Simulation summary

Q: What does PBE0-D3(BJ)//ωB97X-D3(BJ) give for the gas-phase dissociative electron attachment e⁻ + GaCl2(NEtMe) → GaCl2⁻ + NEtMe (remark: not checked against measurements)?
A: The thermochemical threshold at 0 K is 0.00 eV.

Task: estimate the B2GP-PLYP-D3(BJ)//ωB97X-D3(BJ) result for F-atom loss on electron ionization of gaseous AlF3 (products: AlF2⁺ + F + 2 e⁻) (remark: not checked against measurements).
Answer: thermochemical threshold at 0 K 15.25 eV

Q: What does DFT (r2SCAN) give for an O atom (bonded to 2 In, 1 Ga and 1 Zn; 3.87 Å from the defect) at an O vacancy holding one H (charge -1; as H on metal; the missing O was bonded to 2 In and 1 Ga; nearest metals Ga at 1.5 Å, In at 1.7 Å, In at 2.3 Å, Ga at 3.8 Å and In at 3.9 Å) in amorphous InGaZnO_x (In/Ga/Zn molar ratio 2/1/1) (remark: such values missed their lab check; a learned potential made the glass; metals trap two of the electrons, and in HSE06 such forms are almost never as stable as charge +1)?
A: The ¹⁷O quadrupolar coupling constant C_Q is 2.19 MHz and the quadrupolar asymmetry is 0.24.

Q: What does r2SCAN-D4//ωB97X-D3(BJ) give for the gas-phase ion-pair formation e⁻ + InMe2(OiPr) → InMe2⁺ + OiPr⁻ + e⁻ (remark: not checked against measurements)?
A: The thermochemical threshold at 0 K is 7.47 eV.

Task: estimate the r2SCAN+rVV10 result for AlCl3 adsorbed on a full inhibitor layer of aniline (bound by aniline → C6H6N* + ½ H2; 2.0 per nm²), less one molecule per cell, on bare W(110) (1.48 nm² cell) (remark: not checked against measurements).
Answer: molecular adsorption energy (negative if bound) -3.09 eV

Q: What does r2SCAN+rVV10 give for polar orthorhombic HfO2 (No. 29) with Al on 6.25% of cation sites, filling adjacent cation planes perpendicular to the b axis one after another, and compensating vacancies on 1.56% of O sites (stress-free, Hf30Al2O63 cell) (remark: not checked against measurements)?
A: The theoretical energy band gap (counting any defect levels) is 4.28 eV.

Q: What does DFT (r2SCAN) give for the I2 stacking fault on (0001) in a random wurtzite Al0.833In0.167N alloy (without segregation) (remark: this method missed its lab check)?
A: The stacking-fault energy γ_SF is 139 mJ/m².

Q: What does DFT (r2SCAN) give for a Zn atom (bonded to 4 O; 3.43 Å from the defect) at interstitial H (charge -1; as a hydroxyl; nearest metals Zn at 2.6 Å, Zn at 2.7 Å, In at 2.7 Å, In at 2.9 Å and Zn at 3.4 Å) in InGaZnO4 in the amorphous phase (remark: not checked against measurements; a learned potential made the glass; it may ionize in a larger cell; metals trap two of the electrons, and in HSE06 such forms are almost never as stable as charge +1; without the cell's charged background, about 0.2 eV higher per unit of positive charge; with the core hole its sign may differ)?
A: The initial-state Zn 1s core-level shift (CLS) from the mean Zn binding energy in the defect-free film is 0.24 eV and the Zn 1s binding energy shift without final-state effects, relative to the same atom in the absence of the defect is 0.02 eV.

Task: estimate the HSE06 on r2SCAN geometries result for B on C's site at the Si core of the basal 90° Shockley partial in SiC [P63mc] (4H polytype, Burgers vector 1/3⟨1-100⟩, line along ⟨11-20⟩, glide plane (0001), core structure: glide set, with the single-period reconstruction, one defect per 12.3 Å of line) (remark: the same calculation in r2SCAN missed its lab check in Si).
Answer: binding energy to the dislocation (positive = attractive) at a Fermi level 0.76 eV above the VBM 2.53 eV and binding energy to the dislocation (positive = attractive) at a Fermi level 2.61 eV above the VBM 0.97 eV

Q: What does rev-vdW-DF2 give for the CHNC/Ru(0001) adsorption system?
A: The minimum bond length from adsorbed-species carbon to surface ruthenium is 2.00 Å, the minimum bond length from adsorbed-species nitrogen to surface ruthenium is 2.21 Å, the max. C-N bond length (adsorbate) is 1.39 Å and the length of the C–H bond in the adsorbed state is 1.10 Å.

Task: estimate the HSE06 on r2SCAN geometries result for an O atom (bonded to 4 Zn; 2.50 Å from the defect) at an O vacancy holding one H (charge -1; as H on metal; the missing O was bonded to 4 Zn; nearest metals Zn at 1.7 Å, Zn at 2.1 Å, Zn at 2.2 Å, Zn at 2.7 Å and Ga at 3.1 Å) in amorphous Ga-Zn oxide (Ga:Zn = 1:5) (remark: such values missed their lab check; a learned potential made the glass; it may ionize in a larger cell; metals trap two of the electrons, and in HSE06 such forms are almost never as stable as charge +1).
Answer: ¹⁷O quadrupolar coupling constant C_Q 3.01 MHz

Q: What does r2SCAN-D4//ωB97X-D3(BJ) give for gaseous B(OMe)3 (name: trimethoxyborane) (remark: not checked against measurements)?
A: The ionization energy without geometry relaxation is 9.78 eV and the adiabatic ionization potential is 9.60 eV.